- Ba3GeO [Pm-3m], (221) surface: r2SCAN+rVV10 surface energy σ 0.68 J m-2
- monoclinic BiSbTe₃ [#11]: r2SCAN+rVV10 E_form -0.20 eV atom⁻¹
- rhombohedral ScNb₃O₆ [#167]: hybrid DFT (HSE06) average volume per atom 11.8 Å3/atom
- monoclinic Ba₄Ca₂NdAgHf₈O₂₄ [#6]: DFT (r2SCAN) energy relative to the most stable decomposition products 51 meV/atom
- Be3P2 [I-42d]: hybrid DFT (HSE06) theoretical band gap 1.39 eV
- trigonal SrCa₂Pt₂Zn₂P₄ [#164]: r2SCAN, from the Fermi surface average Drude plasma frequency 3.89 eV
- cubic MgO [#225], temperature: 300, grain: 2: DFT (r2SCAN) κ_L,c(300 K) from DFT (r2SCAN) + phonon BTE 58.12 W m⁻¹ K⁻¹; vs measured: thermal conductivity 37 W/(m K) (magnesia, 298 K)
- RbLi2I2Br [Pnma]: DD-r2SCANH with spin-orbit coupling E_g^dir − E_g (DD-r2SCANH) 0.00 eV
- Sr2Sn2V4WMoO22 [P1]: r2SCAN, static, by perturbation theory static powder d_eff 5.98 pm/V, maximum static SHG coefficient for parallel polarizations 9.75 pm/V
- cubic SrNd₃Te₄ [#221]: DFT (PBEsol) average volume per atom 31.6 Å3/atom
- YAG (Y₃Al₅O₁₂) [#230], temperature: 600: DFT (r2SCAN) κ_L,c(600 K) from DFT (r2SCAN) + phonon BTE 5.09 W m⁻¹ K⁻¹
- orthorhombic CsGaP₂ [#19]: DFT (r2SCAN) shear modulus 21 GPa, elastic modulus 52 GPa
- trigonal Ga₂Si₃Se₂ [#164]: hybrid DFT (HSE06) theoretical minimum direct energy gap 1.57 eV
- orthorhombic BaO₃ [#41]: r2SCAN, of the electrons alone, at long wavelengths birefringence 0.094, index of refraction (n) 1.727
- hexagonal ScTiTaMoC₄ [#187]: DFT (r2SCAN) theoretical density 7.98 g/cm^3, energy relative to the most stable decomposition products 20 meV/atom, E_coh 7.30 eV atom⁻¹, total density of states (TDOS) at E_F 0.22 per eV per atom
- orthorhombic Tm₂TeS₂ [#71], temperature: 300: Boltzmann equation in r2SCAN+rVV10 direction-averaged lattice contribution to the thermal conductivity at 300 K from Boltzmann transport theory at the r2SCAN level 4.37 W m⁻¹ K⁻¹, lowest principal lattice thermal conductivity at 300 K from the phonon Boltzmann equation with r2SCAN force constants 2.59 W m⁻¹ K⁻¹, ratio of maximum to minimum directional lattice thermal conductivity at 300 K from the Boltzmann transport equation with the r2SCAN functional 2.18, mode-averaged phonon linewidth normalized by frequency at 300 K in r2SCAN with van der Waals corrections 4.5 %, off-diagonal share of the lattice thermal conductivity at 300 K from r2SCAN Boltzmann transport 1.86 %
- monoclinic Cu₃Ti₂O₆ [#12]: r2SCAN+U E_form -2.05 eV atom⁻¹
- rhombohedral ZnAs₂Cl₂ [#166]: hybrid DFT (HSE06) theoretical minimum direct energy gap 2.65 eV
- rhombohedral Sc₃B₄O [#166], (011̄8) surface plane: DFT (r2SCAN) surface energy σ 2.07 J m-2
- θ-Al2O3 [C2/m]: DFT (r2SCAN) shear modulus 113 GPa, elastic modulus 287 GPa; vs measured: Al2O3 (R-3c): Young's modulus 390 GPa (99.5% Al2O3 ceramic); Al2O3 (phase not stated): shear modulus 162 GPa (ceramic, high purity)
- monoclinic Cs₃Cu₅O₄ [#4]: r2SCAN+U shear modulus 7 GPa, elastic modulus 19 GPa
- orthorhombic In₂S₃ [#70]: hybrid DFT (HSE06) theoretical minimum direct energy gap 1.93 eV; vs measured: In2S3 (β, tetragonal, spinel type, I41/amd): smallest direct gap 2.03 eV
- ThMnB4 [Pbam]: DFT (r2SCAN) average volume per atom 10.8 Å3/atom
- monoclinic Al₂GeSe₄ [#5]: r2SCAN+rVV10 theoretical band gap 1.28 eV